Simulation summary

| Compound | System | Theory | Remark | C 1s XPS chemical shift referenced to carbon bonded to 3 H and N in gaseous tetrakis(dimethylamido)zirconium(IV) [eV] |
|---|---|---|---|---|
| (101)-oriented α-cristobalite SiO₂ with a single-silanol surface concentration of 4.9 × 10¹⁴ cm⁻² | C atom (in C4H13N2Zr; bonded to 3 H and N; C-N 1.44 Å) of the adsorbed product of the step O-Zr(NMe2)3* → O-ZrH(NMe2)2* + MeN=CH2 (earlier: Zr(NMe2)4 binds at O-H and loses NMe2 as HNMe2), coverage 0.61 × 10¹⁴ cm⁻² | HSE06 ΔSCF on r2SCAN+rVV10 geometries | not checked against measurements; the product may have lower forms | 0.45 |